DFT results

[r2SCAN+rVV10] atomic H adsorbed on bare Ti(0001), coverage 0.84 per nm² (remark: the slab's magnetism is unchecked; the slab's magnetism is probably much exaggerated): shortest bond from adsorbate H to surface Ti = 1.97 Å
[rev-vdW-DF2] H2(ads) on TiSi(210) (Si-term., b < c < a): shortest bond from adsorbate H to surface Ti = 2.03 Å, H-H bond length within the adsorbate = 0.80 Å
[rev-vdW-DF2] adsorbed SiH3 on the clean (001) surface of C54-TiSi2, coverage 0.64 × 10¹⁴ cm⁻², molecular state (remark: the thin slab distorts; the surface is metastable, as it has a lower form): shortest bond from adsorbate H to surface Ti = 1.86 Å
[RPBE] PH3 + bare TiN(111) (Ti-terminated) system, coverage 1.08 × 10¹⁴ cm⁻², molecular state (remark: the slab's magnetism is unchecked; at best metastable, as a reacted form is lower in r2SCAN+rVV10): shortest bond from adsorbate H to surface Ti = 1.81 Å
[r2SCAN+rVV10] Ta(NMe2)5 adsorbed on bare rutile TiO2(110), coverage 0.87 per nm², intact (remark: the gap nearly closes, so it's sensitive to the cell and method): shortest bond from adsorbate H to surface Ti = 2.24 Å, largest change in Ta-N bond length on adsorption = 0.046 Å, largest change in C-H bond length on adsorption = 0.025 Å, largest change in C-N bond length on adsorption = -0.020 Å